Q: What does ωB97M-V give for the gas-phase reaction Se(NMe2)2 + H2O → Se(NMe2)(OH) + HNMe2 (remark: not checked against measurements; the barrier from the reactants' complex may be much higher)?
A: The Δ‡H (one step, 298 K, from separated reactants) is 154.4 kJ/mol, the ΔG^‡ at 298 K, 1 bar for one step, referenced to isolated reactants is 195 kJ/mol, the ΔG^‡ at 500 K, 1 bar for one step, referenced to isolated reactants is 223 kJ/mol, the ΔG^‡ at 700 K, 1 bar for one step, referenced to isolated reactants is 252 kJ/mol and the activation entropy at 298 K and 1 bar for a single step, relative to separated reactants is -135 J/(mol K).

Task: estimate the PBE0-D3(BJ) result for the gas-phase reaction TeH(NEtMe) → Te + HNEtMe (remark: not checked against measurements; the products need a change of spin).
Answer: ΔH‡_298K for a single step 127.7 kJ/mol and one-step activation entropy at 298 K and 1 bar -6 J/(mol K)

Q: What does PW6B95-D3(BJ)//ωB97X-D3(BJ) give for the gas-phase reaction HfCpCl3 + Si(NH2)4 → Hf(NHSi(NH2)3)Cl3 + CpH (second reactant: a molecular model of an amino group; surface modeled: silicon nitride) (remark: not checked against measurements; another of the model's groups binds in the highest saddle, which may lie too low)?
A: The singlet TS enthalpy relative to isolated reactants (T = 298 K) is 51.7 kJ/mol.

Task: estimate the ωB97M-V//PBE0-D3(BJ) result for the gas-phase reaction Cu(hfac)2 + H2 → CuH(hfac) + Hhfac (hfac: hexafluoroacetylacetonato) (remark: not checked against measurements; the saddle lies below the separated products; oxidative addition wasn't searched).
Answer: Δ‡H (one step, 298 K, from separated reactants) 131.9 kJ/mol, ΔG^‡ at 298 K, 1 bar for one step, referenced to isolated reactants 160 kJ/mol, ΔG^‡ at 500 K, 1 bar for one step, referenced to isolated reactants 181 kJ/mol and ΔG^‡ at 700 K, 1 bar for one step, referenced to isolated reactants 203 kJ/mol

Q: What does ωB97M(2)//PBE0-D3(BJ) give for the gas-phase reaction Ti(MeCp)(OiPr)3 → Ti(MeCp)H(OiPr)2 + Me2CO (remark: not checked against measurements)?
A: The ΔH‡_298K for a single step is 207.3 kJ/mol.

Q: What does r2SCAN-D4//ωB97M-V give for the gas-phase reaction MoO2(acac)2 + NH3 → MoO2(NH2)(acac) + Hacac (acac: acetylacetonato) (remark: not checked against measurements; the saddle lies below the separated products; the barrier from the reactants' complex may be much higher)?
A: The Δ‡H (one step, 298 K, from separated reactants) is 19.9 kJ/mol.

Q: What does PW6B95-D3(BJ)//ωB97X-D3(BJ) give for the gas-phase reaction Hf(MeCp)2(CH3)2 + Si(OH)2(OSiH3)2 → Hf(OSi(OH)(OSiH3)2)(MeCp)(CH3)2 + MeCpH (second reactant: a molecular model of a geminal silanol; surface modeled: silica; MeCpH: 1-methylcyclopentadiene) (remark: not checked against measurements; part of the path wasn't followed, so the barrier may be higher)?
A: The singlet TS enthalpy relative to isolated reactants (T = 298 K) is 51.9 kJ/mol.

Task: estimate the CCSD(T)//PBE0-D3(BJ) result for the gas-phase reaction SiI3OC(CH3)(CHC(CH3)(O)) → CH3CCC(CH3)O + SiI3OH (remark: the same calculation in ωB97M-V missed its lab check on main-group barriers).
Answer: activation enthalpy ΔH‡ at 298 K, one step 306.2 kJ/mol